First-principles data

* diamond-cubic Ge, In_Ge–N_Ge pair, at the measured lattice, charge -1, spin 1/2, about C3v symmetry, nucleus: Ge with 4 Ge at 2.44 to 2.50 Å, 2.5 Å from the atom with the most spin, mean of 6 alike: r2SCAN on HSE06 geometries (remark: the cell is far too small for this state; sensitive to the k-mesh; rough, as it's sensitive to the k-mesh; the isotropic part lacks core polarization) isotropic component of the germanium-73 hyperfine tensor -14.5 MHz, ⁷³Ge anisotropic hf coupling A_aniso (A∥ = A_iso + 2A_aniso) -0.71 MHz
* (111)-oriented TiN with one NH on every N site of the next growth layer, Cl atom (in Cl3Si; bonded to Si; accepting 2 H bonds from N; one of 3 alike) of the adsorbed product of the step N-H* + SiCl4 → N-SiCl3* + HCl, 1.08 nm⁻² coverage: r2SCAN+rVV10 (remark: an idealized termination; the product may have lower forms) Cl-Si bond distance 2.08 angstrom, length of the shortest hydrogen bond accepted from N (H to acceptor) 2.45 angstrom, vertical offset Δz from the highest non-H atom of the pre-adsorption surface 2.8 angstrom
* interstitially incorporated Sn in amorphous HfO₂, q = +2, EF = Eg/2 above the VBM, average of the lowest-energy sites of all cells: HSE06 on r2SCAN geometries (remark: not checked against measurements; a learned potential made the glass; the glass settled further in some cells) solution energy relative to a free Sn atom -2.46 eV
* (0001)-oriented β-Si₃N₄ with 6.0 NH₂ and 6.0 NH surface species per nm², band of the N-H stretch of weakly hydrogen-bonded NH bonded to two Si (the higher in wavenumber of 2 such; one mode per cell) at the reacting site before the step N-HfCl3* + NH3 → N-HfCl2(NH2)* + HCl (earlier: HfCl4 binds at N-H and loses Cl as HCl), 1.5 nm² surface cell: r2SCAN+rVV10 (remark: not checked against measurements) out-of-plane IR intensity per cell 13 km/mol
* Al(CH₃)₃* → Al(CH₃)₂* + CH₃* on the (110) face of NiAl, Al/Ni-terminated, with 3.7 Cp nm⁻² preadsorbed, supercell area of 1.64 nm²: optB88-vdW//rev-vdW-DF2 (remark: this method puts whole depositions too far uphill; it may split as it lands; an adsorbed state may be short-lived) reaction energy at infinite separation of the adsorbed species 0.32 eV
* 2H-phase WSe₂ (P63/mmc) with 6.25% substitution of Sb for Se (dopant density 2.0×10²¹ cm⁻³), bulk, neutral dopants in a periodic supercell, pristine r2SCAN+rVV10 lattice constants, 3m site symmetry: r2SCAN+rVV10 (remark: not checked against measurements) average first-shell distance around antimony 2.754 angstrom, Sb off-center displacement 0.28 angstrom, total spin moment per impurity 0.45 Bohr magnetons, average nearest-neighbor distance of the replaced atom in the undoped crystal 2.533 angstrom
* non-crystalline Ga₂O₃, O atom (bonded to 3 Ga; 2.73 Å from the defect) at an O vacancy (charge +2; the missing O was bonded to 3 Ga; nearest metals Ga at 1.9 Å, Ga at 1.9 Å, Ga at 2.0 Å, Ga at 3.1 Å and Ga at 3.2 Å): DFT (r2SCAN) (remark: not checked against measurements; a learned potential made the glass; without the cell's charged background, about 0.2 eV higher per unit of positive charge; with the core hole its sign may differ) initial-state contribution to the O 1s binding energy shift from the average over O atoms in the defect-free film 0.57 eV, ΔEB(O 1s, initial state) with respect to the same site in the defect-free cell 0.17 eV
* amorphous In-Ga-Zn oxide (In:Ga:Zn = 1:1:2), Ga atom (bonded to 4 O; 3.28 Å from the defect) at an O vacancy (charge +2; the missing O was bonded to 1 Ga and 2 Zn; nearest metals Zn at 2.4 Å, Zn at 2.5 Å, Ga at 3.0 Å, Zn at 3.1 Å and Ga at 3.3 Å): HSE06 on r2SCAN geometries (remark: such values missed their lab check; a learned potential made the glass) NQCC C_Q for Ga-71 8.0 MHz